DFT results

HSE03 gives pyrochlore Lu2Ti2O7 (P = 2 GPa) a calculated band gap of 3.97 eV. DFT-PBEsol gives GeNiSi (space group F-43m) a volume of 14.2 Å³/atom. DFT (LDA) gives Pb3Se2Te (space group C2/m) (Immm order) (remark: doubtful: it includes the strain energy of another functional's geometry) an energy relative to the C2/c order of 1.778 meV/atom. DFT-PBE gives ZnTe (space group F-43m) (-0.5% biaxial strain in the (001) plane) a calculated band gap of 1.11 eV. When unstrained ZnTe (zincblende, F-43m) is measured, the band gap is 2.3 eV. DFT (LDA) gives ZrTe2 (space group P-3m1) a volume of 27.7 Å³/atom. WC gives YGaAl2N4 (space group P3m1) a mean electron mass of 0.22 m_e. DFT-PBEsol gives wurtzite BeO (uniaxial strain ε = +0.8% along [0001]) a lowest optical phonon at the zone centre (negative if imaginary) of 321.4 cm⁻¹ and a mean electronic relative permittivity of 3.127. In experiments on unstrained BeO (P63mc), the electronic permittivity is 2.9 (square of refractive index). DFT-r2SCAN predicts that In3GaTe4 (space group I422) (-3% biaxial strain in the (110) plane) has a calculated smallest direct gap of 0.193 eV. DFT-PBE predicts that InGa2As3 (space group I-4m2) (+2.4% biaxial strain in the (001) plane) has a calculated band gap of 0.00 eV. SevenNet-l3i5 (machine-learned potential) predicts that Ta3Al3C5 (space group P63/mmc) has a shear modulus (Hill average) of 82.36 GPa, a Young's modulus (Hill average) of 218.3 GPa, an elastic constant C11 of 340.9 GPa, an elastic constant C12 of 196.2 GPa, an elastic constant C13 of 135.1 GPa and an elastic constant C33 of 284.8 GPa. DFT (LDA) gives Cu3AgCl4 (space group P-43m) a calculated band gap of 0.83 eV. DFT-PBEsol gives K2ZnO2 (space group Immm) a volume of 17.4 Å³/atom. GFN1-xTB (tight binding) gives SnSi4Ge5 (space group R3m) (remark: without LO-TO splitting) a top optical phonon of 348 cm-1. HSEsol predicts that CsScMoWO8 (space group P3m1) has a calculated band gap of 5.30 eV. DFT-PBE predicts that Au2HfS3 (space group Cc) has a density of 6.433 g/cm³, a mean distance to the nearest neighbour of 2.342 Å, a lattice constant a of 7.297 Å, a lattice constant b of 13.93 Å, a lattice constant c of 6.874 Å and a β of the conventional cell of 98.93 °. DFT-r2SCAN gives Hf4Zr2SiGeO16 (space group P-4m2) an energy of formation of -3.33 eV/atom. DFT-PBE predicts that CuFeSe2 (space group P3m1) (-1.5% biaxial strain in the (0001) plane) has a density of states within about 0.2 eV of the Fermi level of 1.010 states/eV per atom, a mean Fermi velocity of 2.108 10⁵ m/s, a spin polarisation near the Fermi level of -32.58 %, a largest spin moment on one atom of 3.088 μB, an energy relative to the unstrained cell of 2.195 meV/atom and a mean in-plane stress, positive in tension of -1.074 GPa. DFT-PBE predicts that Au2AsPO8 (space group C2) (remark: doubtful) has an energy of formation of -1.03 eV/atom. PBEsol+SOC predicts that Ge5C (space group I-4m2) has a density of states within about 0.2 eV of the Fermi level of 0.109 states/eV per atom. MACE-MPA-0 (machine-learned potential) gives Ge2N2O (space group Imm2) an energy of formation of -0.61 eV/atom. DFT-PBE gives Ga3PSb2 (space group P3m1) an energy of formation of -0.20 eV/atom. SevenNet-0 (machine-learned potential) gives Y4HfZrO10 (space group Amm2) (ε_biax = +2.25% in the (100) plane, all other strains zero) an energy relative to the unstrained cell of 16.03 meV/atom and a mean in-plane stress, positive in tension of 6.796 GPa. DFT-PBEsol gives RbOH (space group P21/m) (-0.75% biaxial strain parallel to (010)) a lattice constant a of 4.119 Å, a lattice constant b of 4.141 Å, a lattice constant c of 5.914 Å, a density of 3.484 g/cm³ and a mean distance to the nearest neighbour of 1.569 Å. Experiment gives unstrained RbOH (P21/m) a density of 3.2 g/cm³ (298 K). WC gives Sc3GaN4 (space group R-3m) (on the lattice of Sc3InN4) a calculated band gap of 0.54 eV. MACE-MPA-0 (machine-learned potential) gives L12 LuAl3 (in the LuGa3 lattice) a shear modulus (Hill average) of 59.14 GPa, a Young's modulus (Hill average) of 140.7 GPa, an elastic constant C11 of 139.2 GPa, an elastic constant C12 of 43.83 GPa, an elastic constant C44 of 68.31 GPa and a Poisson's ratio (Hill average) of 0.190. MACE-MPA-0 (machine-learned potential) predicts that SrAl2TiO6 (space group P4/mmm) has a bulk modulus of 184 GPa. PBE+D3(BJ) predicts that WReTe4 (space group Cm) (P = 3 GPa) has a volume of 23.3 Å³/atom. DFT (LDA) gives CdZnW2O8 (space group P2) (uniaxial strain ε = -3% along [010]) a volume of 11.3 Å³/atom. MACE-MPA-0 (machine-learned potential) gives Li2TaVN4 (space group C2/m) an energy of formation of -0.90 eV/atom. DFT-PBEsol gives PbBi2RuO6 (space group Pmm2) an energy of formation of -0.91 eV/atom. DFT-PBEsol gives Ti2Mo2CN (space group Imm2) (+0.8% biaxial strain parallel to (100)) a longest distance from N to its first shell of neighbours of 2.119 Å and a strain normal to the (100) plane of -0.442 %. DFT-PBE gives Cr3Si (space group Fm-3m) (+1% biaxial strain in the (110) plane) (remark: doubtful) a density of states within about 0.2 eV of the Fermi level of 0.701 states/eV per atom, a mean Fermi velocity of 2.473 10⁵ m/s, a spin polarisation near the Fermi level of -42.12 %, a largest spin moment on one atom of 1.461 μB, an energy relative to the unstrained cell of 2.292 meV/atom and a mean in-plane stress, positive in tension of 3.229 GPa.